Compound, Space group, Case, Functional, Result
FeB-type YNi, Pnma, -, GGA-PBEsol, coherence length without defects 875 nm; product of λ and the phonons' mean square energy 90 meV²; London penetration depth without defects 66 nm; logarithmic mean energy of the phonons that couple 11.2 meV
CrSbO4, I4_1md, -, r2SCAN+U, "density-of-states mass of the electrons 0.39 mₑ; electrons' least distance to the next band, among the states near their edge 1.57 eV; electron mass in the lightest direction 0.35 mₑ; electron mass in the heaviest direction 0.42 mₑ; electrons' distance to the next band at their edge 1.70 eV; density-of-states mass of the holes 3.07 mₑ"
NdIr2PtB2, Cmmm, -, r2SCAN+rVV10, density 14.90 g/cm³; energy above competing phases 86 meV/atom; states at Fermi level 0.28 per eV per atom
BaMgGe, P4/nmm, -, r²SCAN, magnetic moment 0.00 μB per atom
ThSbTe2, Amm2, -, rev-vdW-DF2, volume 31.1 Å³ per atom
Ca6Ga7Nb3O24, R-3c, -, r²SCAN, formation energy -2.77 eV per atom
LuCuTe2, P3m1, "temperature: 600, bands: hse06, doping: 20", r2SCAN's bands fitted to HSE06's (with spin-orbit coupling), "band gap of the bands used, in HSE06 with spin-orbit coupling, negative for an overlap 0.95 eV"
Ba4Sb3Te5F7, P3m1, -, r2SCAN+rVV10, volume 26.0 Å³ per atom
4H-PbI2, -, -, "Pollmann-Büttner model on r2SCAN+rVV10, with the ions' screening", binding energy of the direct exciton with the ions' screening 0.0586 eV; radius of the direct exciton with the ions' screening 12.1 Å
YSb2O4I, P4/mmm, -, G₀W₀@r2SCAN (with r2SCAN's spin-orbit coupling added), theoretical least direct gap by G0W0 with spin-orbit coupling 2.14 eV; theoretical excess of the least direct gap over the band gap by G0W0 with spin-orbit coupling 0.43 eV
SbCl3, R-3, -, r2SCAN+D4, theoretical least direct gap 4.13 eV
MgNiZnGe, F-43m, -, r²SCAN, magnetic moment 0.00 μB per atom
YZn2Ga6P8, R-3m, -, "PBEsol, Reuss's bound at 300 K", Reuss bulk modulus at 300 K by PBEsol 79.9 GPa
ordered Ga2Ge0.5Si0.5S2, R3m, -, r2SCAN+D4, volume 21.7 Å³ per atom
WI4Cl2, P-1, -, r2SCAN with spin-orbit coupling, inversion energy by r2SCAN (negative if inverted) -0.02 eV
Si4B2As4O17, Cm, gap: G0W0, the Bethe-Salpeter equation (on r2SCAN's bands), binding energy of the lowest singlet exciton by the Bethe-Salpeter equation 1.683 eV; height of the first bright exciton above the lowest singlet 143 meV; separation of the lowest singlet from the first that isn't dark 0.000 meV; total oscillator strength of the first bright exciton 0.26 per nm³; best-polarised oscillator strength of the first bright exciton 0.8 per nm³; height of the lowest singlet exciton above the lowest triplet 484.0 meV